First-principles data

At the DFT (LDA) level, a B2 ScZn(110) slab (Pm3̄m, #221) (14.0-Å-thick slab) shows a computed energy band gap of 0.0 eV.
At the DFT-r2SCAN level, Mn2Co2Ni5 (C2/m) shows a computed energy band gap of 0.0 eV.
At the v2-sregTM level, a trigonal N4 Ta2 Ti1 W1(112̄0) slab (P3m1, #156) (7.2-Å-thick slab) shows a computed energy band gap of 0.0 eV.
At the DFT-PBEsol level, the (001) surface of Bi2SSe2 (Pnma) (11.2 Å film) shows a computed energy band gap of 1.2 eV.